Computed values

According to r²SCAN, Sc2TiPd3 (No. 65) has an E_f of -0.75 eV atom⁻¹.
According to r²SCAN, YSc2CBi (No. 123) has an E_f of -0.72 eV atom⁻¹.